Calculated properties

formula & space group & method & result \\
\hline
IrPSe & P213 & HSE06 & calculated direct gap E_g^dir 2.73 eV; calculated energy gap including spin-orbit interaction 2.22 eV \\
CoSn15Te16 & P1 & r²SCAN+rVV10 & mass per unit volume 6.44 g/cm3; formation energy ΔE_cp relative to the most competing phases 38 meV per atom; atomisation energy per atom 3.27 eV per atom; electronic density of states at the Fermi level N(E_F) 0.12 per eV per atom \\